First-principles data

Calculations on a neutral Sn vacancy in La2Sn2O7 in Fd-3m (Sn-rich) with r2SCAN yield an unrelaxed formation energy E_f of 13.48 eV and a net magnetic moment change Δμ of 2 μ_B.
Calculations on the (110) orthorhombic Mn₅Si surface in Cmmm (half a plane of Mn termination above Mn, Mn and Si) with r2SCAN yield an averaged surface energy E_surf of 1.92 J/m^2 and a half the trace of the mean surface stress tensor (tensile positive) of 0.8 N/m.
Calculations on a random solid solution of W₀.₈₇₅Cr₀.₁₂₅Te₂ in P6₃/mmc with r2SCAN+rVV10 yield a volume per atom of 25.8 Å3/atom.
Calculations on the (100) cubic TaFeCoGa surface in F4̄3m (half a plane of FeCo termination above TaGa) with r2SCAN yield a mean of the two principal surface stresses (tension positive) of 3.8 N/m.
With r2SCAN, we obtain for a neutral Hf vacancy (V_Hf) in ZrSi2-type hafnium digermanide (at the Hf-rich extreme) a formation energy of 2.26 eV.
Calculations on the (121) orthorhombic-I hafnia surface (O termination above 4 O, from the bulk band edges) with HSE06 yield an E_vac − E_CBM of 2.32 eV. As measured, HfO2 (phase not stated) has an electron affinity of 2.5 eV.
With r2SCAN+U, we obtain for the cobalt–manganese anti-site defect pair in rhombohedral lanthanum cobalt manganite in R3̄ (charge: 0) a close anti-site pair energy of 1.08 eV.
Calculations on the (010) monoclinic CoBi₃ surface in P2₁/c (Bi termination above 2 Bi) with r2SCAN+rVV10 yield an outward displacement of the outermost Bi atoms relative to the slab centre of 0.07 Å.
Calculations on Ti on the Sm site (Ti_Sm) in tetragonal Sm₂Ti₂O₅S₂ in I4/mmm with HSE06 (remark: further charges may be stable; 4f levels left out) yield a trap level Et − Ev (0/+) of 1.04 eV and a trap depth Ec − Et (0/+) of 0.93 eV.
Calculations on the (101) orthorhombic Pd₂Sn surface in Pnma (Pd termination above Sn and 2 Pd) with r2SCAN yield an outward displacement of the outermost Pd atoms relative to the slab centre of -0.26 Å.
With r2SCAN, we obtain for the (110) monoclinic Cs₃AlO₃ surface in P2₁/c (Cs (out of CsO) termination above O, Cs (out of CsO), O, Cs, Al and 2 O, from the bulk band edges) an E_vac − E_CBM of -0.76 eV.
With r2SCAN with HSE06 band edges, we obtain for Si incorporated on the As sublattice (Si_As) in monoclinic Sr₂Zn₂As₃ in C2/m (4i position, fractional coordinates 0.11, 0, 0.96) a trap level Et − Ev (−/0) of 0.02 eV and a trap depth Ec − Et (−/0) of 0.64 eV.
With r2SCAN+rVV10, we obtain for the (010) orthorhombic Ag₂CdSnTe₂Se₂ surface in Fmm2 (Ag₂Te₂ termination above CdSnSe₂) a work function Φ of 5.41 eV.
Calculations on B on the As site (B_As) in zinc-blende boron arsenide with r2SCAN with HSE06 band edges (remark: further charges may be stable) yield a trap level Et − Ev (−/0) of 0.28 eV, a trap depth Ec − Et (−/0) of 1.55 eV, a trap level Et − Ev (2−/−) of 0.56 eV and a trap depth Ec − Et (2−/−) of 1.28 eV.
Calculations on the In–Si complex (In_Ga–Si_Ga) in beta-gallium(III) oxide with HSE06 (remark: shallow levels aren't counted) yield an only stable charge state of 1 e.
With r2SCAN with HSE06 band edges, we obtain for interstitial Ge in Hf3GeO8 in I-42m (remark: further charges may be stable) a no-phonon line energy for hole trapping by the defect in charge state -2 of 4.25 eV, a Franck–Condon relaxation energy on hole trapping by the -2 charge state of 0.91 eV, an average phonon energy for hole capture in charge state -2 of 53 meV, a lower bound on the Huang–Rhys factor S for hole capture in charge state -2 of 17.3, a classical barrier height Eb for nonradiative h⁺ capture at q = -2 of 3.07 eV and a PL band maximum ħω_max for radiative capture of a VBM hole in charge state -2 of 3.34 eV.